CaLaPt4 (space group F-43m, cubic); DFT (r2SCAN); shear modulus: 61 GPa; Young's modulus: 161 GPa